With rev-vdW-DF2, we obtain for GaAlNBi (space group Pmn21, #31) a reflectance at 589 nm of 49.45 %, a refractive index at 589 nm of 2.058, an extinction coefficient at 589 nm of 2.633, a refractive index at 193 nm of 1.218 and an extinction coefficient at 193 nm of 1.813.